At the r2SCAN level, Y3Mg3CuGa2 (P-62m, hexagonal) shows a field gradient Vzz (Y) of -5.07 ×10²¹ V/m², a field gradient's asymmetry (Y) of 0.86, a field gradient Vzz (Mg) of -0.06 ×10²¹ V/m², a field gradient's asymmetry (Mg) of 0.86, a quadrupole coupling size (Mg) of 0.287 MHz and a highest NQR line (Mg) of 0.078 MHz.
According to r2SCAN+rVV10, C9H16B9NO (P-1, triclinic) has a field gradient Vzz (O) of 13.7 ×10²¹ V/m², a field gradient's asymmetry (O) of 0.07, a quadrupole coupling size (O) of 8.47 MHz, a highest NQR line (O) of 2.54 MHz, a field gradient Vzz (N) of -3.93 ×10²¹ V/m² and a field gradient's asymmetry (N) of 0.89.
At the r2SCAN+U level, Rb2NaCeBr6 (P2_1/c, monoclinic) shows a field gradient Vzz (Rb) of -1.22 ×10²¹ V/m², a field gradient's asymmetry (Rb) of 0.20, a quadrupole coupling size (Rb) of 3.93 MHz, a highest NQR line (Rb) of 1.98 MHz, a field gradient Vzz (Na) of -0.134 ×10²¹ V/m² and a field gradient's asymmetry (Na) of 0.87.
At the r2SCAN level, KTlCa2F8 (Pmmm, orthorhombic) shows a field gradient Vzz (Ca) of -1.85 ×10²¹ V/m², a field gradient's asymmetry (Ca) of 0.68, a quadrupole coupling size (Ca) of 1.82 MHz and a highest NQR line (Ca) of 0.372 MHz.
According to r2SCAN, Fe2CoPt8 (C2/m, monoclinic) has a field gradient Vzz (Fe) of -0.63 ×10²¹ V/m², a field gradient's asymmetry (Fe) of 0.60, a field gradient Vzz (Co) of -3.87 ×10²¹ V/m², a field gradient's asymmetry (Co) of 0.24, a quadrupole coupling size (Co) of 39.3 MHz and a highest NQR line (Co) of 8.38 MHz.
At the r2SCAN level, BaMg4Ag (Pmma, orthorhombic) shows a field gradient Vzz (Ba) of 3.52 ×10²¹ V/m², a field gradient's asymmetry (Ba) of 0.78, a quadrupole coupling size (Ba) of 20.1 MHz, a highest NQR line (Ba) of 11.0 MHz, a field gradient Vzz (Ag) of 3.77 ×10²¹ V/m² and a field gradient's asymmetry (Ag) of 0.33.
At the r2SCAN level, Zr2BC (Cmcm, orthorhombic) shows a field gradient Vzz (B) of -0.54 ×10²¹ V/m², a field gradient's asymmetry (B) of 0.22, a quadrupole coupling size (B) of 0.526 MHz, a highest NQR line (B) of 0.265 MHz, a field gradient Vzz (C) of -0.74 ×10²¹ V/m² and a field gradient's asymmetry (C) of 0.07.
According to r2SCAN, SrMgGaSn2 (I-4m2, tetragonal) has a field gradient Vzz (Sr) of 2.64 ×10²¹ V/m², a field gradient's asymmetry (Sr) of 0.00, a quadrupole coupling size (Sr) of 19.5 MHz, a highest NQR line (Sr) of 3.24 MHz, a field gradient Vzz (Mg) of -0.53 ×10²¹ V/m² and a field gradient's asymmetry (Mg) of 0.00.
According to r2SCAN, AgCrHfS4 (Imma, orthorhombic) has a field gradient Vzz (Hf) of -10.0 ×10²¹ V/m², a field gradient's asymmetry (Hf) of 0.37, a quadrupole coupling size (Hf) of 817 MHz and a highest NQR line (Hf) of 173 MHz.
At the r2SCAN level, Sr3NiIn3Ge2 (P-62m, hexagonal) shows a field gradient Vzz (Ge) of -17.8 ×10²¹ V/m², a field gradient's asymmetry (Ge) of 0.00, a quadrupole coupling size (Ge) of 84.6 MHz and a highest NQR line (Ge) of 14.1 MHz.
According to r2SCAN+rVV10, YZnInSe3 (Pnma, orthorhombic) has a field gradient Vzz (Y) of 3.30 ×10²¹ V/m², a field gradient's asymmetry (Y) of 0.06, a field gradient Vzz (Zn) of -3.05 ×10²¹ V/m², a field gradient's asymmetry (Zn) of 0.27, a quadrupole coupling size (Zn) of 8.99 MHz and a highest NQR line (Zn) of 2.66 MHz.
At the r2SCAN+rVV10 level, LaY4Sb5 (Immm, orthorhombic) shows a field gradient Vzz (La) of -3.30 ×10²¹ V/m², a field gradient's asymmetry (La) of 0.17, a quadrupole coupling size (La) of 16.4 MHz and a highest NQR line (La) of 3.51 MHz.
According to r2SCAN+rVV10, C6H6N4Ni (Pbcn, orthorhombic) has a field gradient Vzz (Ni) of -15.0 ×10²¹ V/m², a field gradient's asymmetry (Ni) of 0.02, a quadrupole coupling size (Ni) of 58.7 MHz and a highest NQR line (Ni) of 29.4 MHz.
At the r2SCAN level, VMnAs2 (P-3m1, trigonal) shows a field gradient Vzz (V) of -2.76 ×10²¹ V/m², a field gradient's asymmetry (V) of 0.00, a quadrupole coupling size (V) of 3.46 MHz, a highest NQR line (V) of 0.742 MHz, a field gradient Vzz (Mn) of -3.37 ×10²¹ V/m² and a field gradient's asymmetry (Mn) of 0.00.
According to r2SCAN, Ba2Pt5Si4 (C2/m, monoclinic) has a field gradient Vzz (Ba) of 9.93 ×10²¹ V/m², a field gradient's asymmetry (Ba) of 0.31, a quadrupole coupling size (Ba) of 56.7 MHz and a highest NQR line (Ba) of 28.8 MHz.
At the r2SCAN level, Y4C2Sb (Cmcm, orthorhombic) shows a field gradient Vzz (C) of -0.50 ×10²¹ V/m², a field gradient's asymmetry (C) of 0.66, a field gradient Vzz (Sb) of -11.0 ×10²¹ V/m², a field gradient's asymmetry (Sb) of 0.12, a quadrupole coupling size (Sb) of 144 MHz and a highest NQR line (Sb) of 43.1 MHz.
According to r2SCAN+rVV10, CuCoMnTe3 (P21/m) has a field gradient Vzz (Cu) of 0.90 ×10²¹ V/m², a field gradient's asymmetry (Cu) of 0.93, a quadrupole coupling size (Cu) of 4.78 MHz, a highest NQR line (Cu) of 2.71 MHz, a field gradient Vzz (Co) of 3.74 ×10²¹ V/m² and a field gradient's asymmetry (Co) of 0.50.
At the r2SCAN level, CaPdGa3 (Cmcm, orthorhombic) shows a field gradient Vzz (Ca) of -1.16 ×10²¹ V/m², a field gradient's asymmetry (Ca) of 0.34, a quadrupole coupling size (Ca) of 1.15 MHz, a highest NQR line (Ca) of 0.243 MHz, a field gradient Vzz (Pd) of 3.07 ×10²¹ V/m² and a field gradient's asymmetry (Pd) of 0.41.
According to r2SCAN+U, MnSO4 (Cmcm) has a field gradient Vzz (Mn) of -3.71 ×10²¹ V/m², a field gradient's asymmetry (Mn) of 0.46, a quadrupole coupling size (Mn) of 29.6 MHz, a highest NQR line (Mn) of 8.54 MHz, a field gradient Vzz (S) of 0.88 ×10²¹ V/m² and a field gradient's asymmetry (S) of 0.80.
According to r2SCAN+rVV10, Tl4OBrF (P2_1/m, monoclinic) has a field gradient Vzz (O) of -1.22 ×10²¹ V/m², a field gradient's asymmetry (O) of 0.56, a quadrupole coupling size (O) of 0.752 MHz, a highest NQR line (O) of 0.214 MHz, a field gradient Vzz (Br) of -6.58 ×10²¹ V/m² and a field gradient's asymmetry (Br) of 0.14.
At the r2SCAN level, Zr2Cu2SnSiAs2 (P-4m2, tetragonal) shows a field gradient Vzz (Zr) of 0.86 ×10²¹ V/m², a field gradient's asymmetry (Zr) of 0.77, a quadrupole coupling size (Zr) of 3.64 MHz, a highest NQR line (Zr) of 1.00 MHz, a field gradient Vzz (Sn) of -19.6 ×10²¹ V/m² and a field gradient's asymmetry (Sn) of 0.00.
According to r2SCAN, LaNi2Cu (R-3m, rhombohedral) has a field gradient Vzz (Ni) of 4.71 ×10²¹ V/m², a field gradient's asymmetry (Ni) of 0.82, a quadrupole coupling size (Ni) of 18.4 MHz and a highest NQR line (Ni) of 10.2 MHz.
At the r2SCAN level, LaMn2PN (Cmcm, orthorhombic) shows a field gradient Vzz (La) of 10.2 ×10²¹ V/m², a field gradient's asymmetry (La) of 0.39, a quadrupole coupling size (La) of 50.7 MHz, a highest NQR line (La) of 10.7 MHz, a field gradient Vzz (Mn) of -5.12 ×10²¹ V/m² and a field gradient's asymmetry (Mn) of 0.04.
According to r2SCAN, MoIr2 (Cmcm, orthorhombic) has a field gradient Vzz (Mo) of -2.89 ×10²¹ V/m², a field gradient's asymmetry (Mo) of 0.90, a quadrupole coupling size (Mo) of 1.54 MHz and a highest NQR line (Mo) of 0.413 MHz.